Calculated properties

Q: What does r²SCAN give for a neutral Sn-on-Si antisite (next to 3 Si and 1 Sn) in Si<sub>5</sub>C<sub>2</sub>Sn<sub>3</sub> [Cm] (30-atom supercell, referenced to the pure elements)?
A: The formation enthalpy is 0.45 eV.